First-principles data

At the DFT (PBE) level, the Ce-Zr-Re-Ru compound CeZrRe3Ru (space group #164) shows a ΔHf of -0.26 eV atom⁻¹.